(Sr, Zr) co-substituted perovskite BaTiO<sub>3</sub> (4 Sr on Ba sites and 4 Zr on Ti sites per 8 formula units), one quasi-random cell, stress-free, space group P1, pseudocubic axes a ≤ b ≤ c | LDA (remark: the same calculation in r2SCAN+rVV10 missed its lab check; the cell is polar, so this may be a frozen ferroelectric's response) | wavenumber of the soft transverse optical phonon polarised along a: 62 cm⁻¹ | ω<sub>soft</sub> (E ∥ b): 69 cm⁻¹ | c-axis soft-mode frequency: 179 cm⁻¹ | soft-mode dielectric strength normalised to the sum over all polar phonons (E ∥ a): 0.23 | soft-mode fraction of the ionic dielectric tensor component ε<sub>ion</sub>,bb: 0.17 | soft-mode dielectric strength normalised to the sum over all polar phonons (E ∥ c): 0.15
HfO2 (space group Pca21), W on Hf's site, charge -1, spin 3/2, about C1 symmetry | r2SCAN on HSE06 geometries (remark: the electron may be partly the host's own) | total hafnium spin population: 0.17 electrons | total oxygen spin population: 0.65 electrons | total tungsten spin population: 2.18 electrons
additional phosphorus atom in the amorphous MoN matrix, relaxed from the largest voids, mean over sites | r2SCAN (remark: this method missed its lab check; a learned potential made the glass; single hops understate the barrier to diffusion) | single-hop diffusion barrier, easiest hop: 1.69 eV | dissolution energy at the saddle point of the lowest-barrier hop, relative to bulk P: 1.96 eV
α-aluminum oxide, C<sub>Al</sub>–Cl<sub>O</sub> center, in its lowest form at each charge | HSE06 (remark: not checked against measurements) | transition level ε(+1/0) measured from the VBM: 4.71 eV | pressure derivative of the (+1/0) level position above the valence-band maximum: 8 meV/GPa | pressure coefficient of the (+1/0) transition level relative to the conduction band, as depth below the CBM: 43 meV/GPa
amorphous In-Ga-Zn oxide (In:Ga:Zn = 1:3:6), In atom (neighbours O at 2.05, 2.09, 2.10, 2.18 and 2.24 Å; nearest metal Zn at 2.98 Å; 3.6 Å from the defect) at an O vacancy holding one H (charge 0; as H on metal; the missing O was bonded to 3 In and 1 Zn; nearest metals Zn at 2.3 Å, In at 2.3 Å, In at 2.3 Å, In at 2.6 Å and In at 3.0 Å) | HSE06 on r2SCAN geometries (remark: a learned potential made the glass; it may ionize in a larger cell; this form is never the stable one in HSE06) | spin-up minus spin-down s-electron count in the atomic PAW sphere: 0.003 electrons | p component of the local spin magnetization in the PAW sphere: 0.001 electrons | spin-up minus spin-down d occupation in the atom's PAW sphere: 0.000 electrons
4H-silicon carbide (space group P6<sub>3</sub>mc, #186), Cu<sub>Si</sub> center, 4H polytype, hexagonal (h) Si site, charge -2, 1 unpaired electron, no free-carrier scattering, averaged over directions | r2SCAN + T-matrix and Boltzmann transport (remark: this method missed its lab check on dopants that give free carriers; the defect's scattering is probably a little low; leaves out scattering by the defect's spin or reorientation; rough, as it's largely extrapolated to long waves; rough, as its electronic state depends on the k-points; sensitive to a small gap between the defect's levels) | lattice thermal conductivity (LTC) with 1 × 10^21 defects/cm^3 at T = 300 K: 59.4 W/(m K)
Mn_6 cluster on the clean NiAl(110) surface, lowest heaped or upright form | r2SCAN+rVV10 (remark: its magnetic state differs between methods) | d<sub>min</sub>(Mn-Mn) in the cluster: 2.24 Å | shortest bond length to surface Al: 2.43 Å | total Bader charge of the cluster: 0.60 e | net spin magnetisation of the cluster by Hirshfeld partitioning: 21.0 Bohr magnetons | metal–support adhesion energy of the whole cluster, with the free cluster held in its adsorbed shape (positive if bound): 11.33 eV
bilayer of GaSe-type GaInS2 (S-In-Ga-S from the bottom) on PtSe2 sliding from AbC AbbA to AbC BccB stacking, sites lettered from the bottom, anions in capitals, strained to a common lattice | optB86b-vdW (remark: not checked against measurements) | unit-cell parameter: 3.717 Å | change in the electrostatic potential rise from the vacuum below to the vacuum above: -73.2 mV | reversible 2D polarisation P<sub>⊥</sub> (half the absolute change in perpendicular dipole moment per unit area): 0.324 pC/m